Simulation summary

reduced-density amorphous InGaZnO4 (ρ = 4.75 g cm⁻³), O atom (bonded to 3 In; 2.87 Å from the defect) at interstitial H (charge -1; as a hydroxyl; nearest metals Zn at 2.3 Å, Ga at 2.3 Å, In at 2.6 Å, In at 2.8 Å and In at 2.8 Å) by LAK on r²SCAN geometries (remark: such values missed their lab check; a learned potential made the glass; it may ionize in a larger cell; metals trap two of the electrons, and in HSE06 such forms are almost never as stable as charge +1; includes a lasting rearrangement of the glass) => NQCC C_Q for ¹⁷O 5.43 MHz